Be15Zr6Ni8 (Fm-3m): calculated and measured properties

Lattice constant a: calculated: DFT (PBE) 11.03 Å | lab: 11.06 Å (G phase, Mg6Cu16Si7 type, nominal composition)